When ordered Sc$_{0.6}$Al$_{0.4}$N (R$\bar{3}$m) (+3% biaxial strain in the (0001) plane, other dimensions held) is calculated with GW (G₀W₀@r2SCAN), the calculated minimum direct band gap is 2.972 eV.
We ran GGA-PBEsol on Cd2 Pb2 S3 Se1 (R$\bar{3}$m) (remark: doubtful) and found that its mean high-frequency relative permittivity is 14.59, its lattice thermal conductivity at 300 K, averaged over x, y and z is 1.232 W m⁻¹ K⁻¹, its phonon thermal conductivity κ$_{ph}$ in the plane normal to c at 300 K is 1.248 W m⁻¹ K⁻¹, its c-axis κ$_{lat}$ at 300 K is 1.202 W m⁻¹ K⁻¹, its average lattice thermal conductivity of the isotopically pure crystal at 300 K is 1.234 W m⁻¹ K⁻¹ and its direction-averaged n(0) is 3.819.
We ran r²SCAN on Ta2 W3 (R$\bar{3}$m) and found that its theoretical density is 18.31 g cm⁻³, its average nearest-neighbor distance is 2.767 angstrom, its unit-cell parameter a is 4.543 angstrom, its c-axis lattice parameter is 13.90 angstrom and its avg. NN distance at the Ta site (8 neighbors) is 2.785 angstrom.
When ordered Cd$_{0.4}$Zn$_{0.6}$Te (I$\bar{4}$m2) (+1.2% shear strain between [100] and [001]) is calculated with bond-order (force field), the lowest zone-centre optic mode frequency (negative when imaginary) is 44.37 cm-1.
When Ta2PtAl3 (P63/mmc) (on the lattice of Ta2NiAl3) is calculated with r²SCAN, the phonon-induced electrical resistivity parallel to the basal plane at 300 K is 24.09 μΩ·cm, the phonon-induced electrical resistivity in the c direction at 300 K is 7.614 μΩ·cm, the λ is 0.126 and the electronic mean free path ℓ at 300 K is 18.73 nm.
When F6 Na1 Ru1 (R$\bar{3}$) (+0.5% biaxial strain in the (0001) plane) is calculated with PET-OMat-S (machine-learned potential) (remark: doubtful: it relaxed to a cell whose proportions differ from the given one's by over 8%), the strain energy per atom is -0.014 meV per atom and the average in-plane normal stress (+ tensile, − compressive) is 0.053 GPa.
When Cl2 I4 K2 Ti1 (C2/m) is calculated with r2SCAN+D3(BJ)-ATM (remark: doubtful), the electron effective mass m* is 1.48 m_0.
When Ag1 As1 Mg1 O4 (Cmcm) is calculated with RPA@r2SCAN, the ΔH$_{f}$ is -1.73 eV/atom.
When TaCr2 (Fd-3m) is calculated with LDA, the lowest zone-centre optic mode frequency (negative when imaginary) is 154.5 cm-1.
When Cd1 Mg1 S1 Se1 (Pmm2) is calculated with r²SCAN, the ΔH$_{f}$ is -1.16 eV/atom.
We ran mTASK on B4N2AsP (Pm) and found that its density of electronic states g(E) within roughly 0.2 eV on either side of the Fermi level is 0.009 states/eV per atom.
When Cl6 Ir1 Na1 Rb2 (Fm$\bar{3}$m) is calculated with WC, the electron effective mass m* is 0.65 m_0.